DFT results

gaseous Ir(OMe)⁺ (quartet, cation of: methoxoiridium) was studied in ωB97X-D3(BJ), where its charge on the Ir atom from Hirshfeld population analysis (HPA) equals 0.82 e, its Hirshfeld fragment charge of CH3O equals 0.17 e, its Ir Hirshfeld spin population equals 2.50 and its Hirshfeld spin on the OMe ligand equals 0.50.
the reaction Ni(iPr-dad)2* → Ni(CH3CH(CH3)NCHCHNC(CH3)CH3)(iPr-dad)* + H* on Ni/Si-terminated NiSi(111) (iPr-dad: 1,4-diisopropyl-1,4-diazabutadiene) was studied in rev-vdW-DF2, where its C–H distance in the transition state, breaking bond equals 1.48 angstrom, its magnitude of the TS imaginary frequency with the slab atoms held fixed equals 654 cm-1, its net charge on the adsorbate at the saddle point (Bader partitioning) equals -0.54 e and its ΔE_ZPE‡ for the forward reaction equals -0.18 eV.
Fe on the Al site in α-Al₂O₃ [R3̄c] (charge 0, spin 5/2, about C3 symmetry, nucleus: Al with 6 O at 1.85 to 1.97 Å, 2.82 Å from the atom with the most spin, mean of 3 alike) was studied in r2SCAN on HSE06 geometries, where its e²qQ/h of ²⁷Al equals 1.84 MHz and its Voronoi spin population of the atom equals 0.000 electrons.
Within detailed balance with unit sticking on optB88-vdW//rev-vdW-DF2, cod adsorbed on Rh(111) (cod: 1,5-cyclooctadiene) (remark: the same calculation in rev-vdW-DF2 missed its lab check on binding energies) is found to have a log10 of the desorption rate constant in s⁻¹ at 200 °C of -2.3, a log10 of the desorption rate constant in s⁻¹ at 300 °C of 1.3 and a log10 of the desorption rate constant in s⁻¹ at 400 °C of 3.9.
wurtzite AlN with 8.33% Sc on the cation sublattice ((0001) film, equibiaxial strain 0%, one SQS realization (Al₄₄Sc₄N₄₈), single polarization domain) was studied in r2SCAN+rVV10 (remark: not checked against measurements), where its piezoelectric coefficient e33 equals 1.75 C m⁻², its piezoelectric coefficient e31 equals -0.64 C m⁻², its piezoelectric coefficient e15 equals -0.30 C m⁻² and its piezoelectric modulus e31,f of a laterally clamped film equals -1.27 C m⁻².
Within PBEsol on r2SCAN geometries, a substitutional Si impurity in Os [P6₃/mmc] (remark: not checked against measurements) is found to have an impurity formation energy of Si with μ_Si = E_bulk(Si) of 0.39 eV.
an O dangling bond (backed by two Hf) near the interface of amorphous HfO₂ on monolayer WS₂ (1.2 Å into the a-HfO₂ from interface 1) was studied in HSE06+D3(BJ) (remark: one site in one model; one charge is only metastable; the glass itself may hold the carrier; this method missed its lab check), where its (0/-1) charge transition level above the a-HfO₂ VBM equals 0.88 eV and its (0/-1) charge transition level below the CBM of amorphous HfO₂ equals 4.67 eV.
nitrogen substituting for oxygen in amorphous indium gallium zinc oxide (In:Ga:Zn = 1:2:1) (O position with first-shell Ga at 1.82, 1.85, 2.09 Å in the undefected host, EF at the CB minimum, (1/2)N₂ and (1/2)O₂ as energy references) was studied in DFT-r2SCAN (remark: a learned potential made the glass; not checked against measurements, and a related check on crystals missed; one site in one model), where its defect formation energy, q = -1 equals 3.65 eV.